Calculated properties

* Nb2VMn3 (P4/mmm), +3% biaxial strain in the (110) plane: SOGGA volume 13.4 Å³/atom
* Al₃Ir₄W (No. 123): PET-OMat-S (machine-learned potential) volume 14.1 Å³/atom